Within PET-OMat-S (machine-learned potential), Mo3Ir2NiSi3 in P3m1 (on the lattice of Mo3Co2NiSi3) is found to have a B0 of 299 GPa.
Ni6IrCo in P4/mmm was studied in MACE-MPA-0 (machine-learned potential), where its B0 equals 235 GPa.
Within DFT (r2SCAN), V2RuNi3 in P4/mmm is found to have a B0 of 242 GPa.
Ge3SnSeTe3 in R3m was studied in MACE-MPA-0 (machine-learned potential), where its B0 equals 31 GPa.